Computed values

* amorphous SiO2 with 2.1 OSiMe3 and 2.1 OH per nm², Cl atom (in BCl2; bonded to B; one of 2 alike) of reacted BCl3 (split into CH3BCl2 (with CH3 from the slab, with no bond to the surface) and Cl (on Si)), coverage 0.69 per nm²: r²SCAN+rVV10 (remark: one small patch, and a learned potential made the glass; the surface is metastable, as it has a lower form; other products may be lower) Cl-B bond distance 1.76 Å, Δz above the uppermost heavy atom of the adsorbate-free surface -1.8 Å